DFT results

* hexagonal RbZnP [P6̄m2, hexagonal]: PBEsol (remark: doubtful) mean electronic dielectric constant ε∞ 8.147, zero-frequency electronic refractive index (directional average) 2.854
* cubic K₂NaAs [F4̄3m, cubic]: PBEsol (remark: doubtful) mean electronic dielectric constant ε∞ 8.190, zero-frequency electronic refractive index (directional average) 2.862
* wurtzite zinc selenide, +1% uniaxial strain along [11-20]: PBEsol (remark: doubtful) mean electronic dielectric constant ε∞ 7.253, zero-frequency electronic refractive index (directional average) 2.693 [measured: unstrained ZnSe (F-43m): electronic permittivity 5.8, refractive index 2.43 (IR window material)]
* Li2BiSbTe4 [P2/m]: r2SCAN (remark: doubtful) mean electronic dielectric constant ε∞ 15.35, zero-frequency electronic refractive index (directional average) 3.918